C12H10I2CdN2O4 (space group P-1)
functional: rVV10
remark: without LO-TO splitting
top zone-centre optical mode: 3124 cm-1

Pb2AlNbO6 (space group Fm-3m)
functional: BEEF-vdW
remark: without LO-TO splitting
top zone-centre optical mode: 768 cm-1

indium(II) telluride, 2D form, cell parameters taken from InSe
functional: DFT (PBEsol)
remark: without LO-TO splitting
top zone-centre optical mode: 223 cm-1

TaAu6Sb (tantalum gold antimonide) (space group P4/mmm)
functional: MACE-MPA-0 (machine-learned potential)
remark: without LO-TO splitting
top zone-centre optical mode: 119 cm-1

bromoform (CHBr3) (space group P63), under 1.5 GPa
functional: rVV10
remark: without LO-TO splitting
top zone-centre optical mode: 3074 cm-1

BaLa2PbO6 (barium lanthanum lead oxide) (space group R-3)
functional: MACE-MPA-0 (machine-learned potential)
remark: without LO-TO splitting
top zone-centre optical mode: 548 cm-1

intermetallic Ti5Ru6Al (space group Immm)
functional: MACE-MPA-0 (machine-learned potential)
remark: without LO-TO splitting
top zone-centre optical mode: 327 cm-1

intermetallic Pd7Cu (space group Fmmm)
functional: PET-OMat-S (machine-learned potential)
remark: without LO-TO splitting
top zone-centre optical mode: 213 cm-1